Crystal & Symmetry & Case & Method & Spread of the onset of absorption between polarisations [eV] & Absorption coefficient at 589 nm [per μm] & Limiting solar efficiency of a film 500 nm thick [%] & Electronic permittivity by independent particles \\
\hline
InGa2Se3 & #8 & gap: HSE06, wavelength: 589, thickness: 500 & r2SCAN with independent particles and HSE06's gap & 1.11 & 1.41 & 21.8 & 6.96 \\
Rb2GeI2Br2 & Fmm2 & gap: HSE06, wavelength: 589, thickness: 500 & r2SCAN+rVV10 with independent particles and HSE06's gap & 1.32 & 8.85 & 28.1 & 4.89 \\